1. Mg3AuZn2 (P4/mmm): PET-OMat-S (machine-learned potential) volume 18.0 Å³ per atom